| Compound | Symmetry | System | Theory | Defect formation energy [eV] |
|---|---|---|---|---|
| Hf6C4As | Cmcm | neutral Hf vacancy, site 4c at 0 0.15 0.25, Hf-rich | r2SCAN meta-GGA | 3.7 |
| BaPdSi | P213 | neutral Si vacancy, Si-rich | r2SCAN meta-GGA | 2.5 |